Task: estimate the HISS result for a (112̄0)-oriented surface of LaMgPd₂ [R3̄m, rhombohedral] (9.0 Å film).
Answer: WF 3.50 eV